DFT results

At the r2SCAN+rVV10 level, ordered Hg₀.₅Cd₀.₅P₂ (C222₁, No. 20) shows a compression modulus of 48 GPa.

According to r2SCAN+rVV10, In₂ZrSe₃ (P2₁/m, No. 11) has a compression modulus of 24 GPa.

According to r2SCAN+rVV10, LiAgGa2Te4 (I-42m) has a compression modulus of 40 GPa.

At the r²SCAN level, Pb₂Pd₃O₉ (I23, No. 197) shows a compression modulus of 64 GPa.

According to r²SCAN, Mn₄Fe₃ (P6/mmm, No. 191) has a compression modulus of 98 GPa.

At the r²SCAN level, La3Pd4 (R-3) shows a compression modulus of 77 GPa.

At the r2SCAN+D4 level, ordered DyAlTe₀.₅Se₂.₅ (Amm2, No. 38) shows a compression modulus of 79 GPa.

At the r²SCAN level, Zr₃B₃N (R3̄m, No. 166) shows a compression modulus of 217 GPa.

According to r2SCAN+rVV10, La₂CuSbSe₄S (Pnma, No. 62) has a compression modulus of 62 GPa.

At the r²SCAN level, In₂P₃N₇ (P4̄2₁m, No. 113) shows a compression modulus of 196 GPa.

According to r²SCAN, pyrochlore scandium digermanate has a compression modulus of 235 GPa.

At the r2SCAN+rVV10 level, Cd₂ZnBe₇Te₁₀ (Pmm2, No. 25) shows a compression modulus of 56 GPa.

According to r2SCAN+rVV10, NH₄In₄IBr₄ (P2₁/m, No. 11) has a compression modulus of 17 GPa.

According to PBEsol, Zr₅In₃B (P6₃/mcm, No. 193) has a compression modulus of 107 GPa.

According to r²SCAN, Hf₅Zr₂N₂ (C2/m, No. 12) has a compression modulus of 142 GPa.

At the r2SCAN+rVV10 level, ordered Hg₀.₂Cd₀.₈Te (R3m, No. 160) shows a compression modulus of 43 GPa.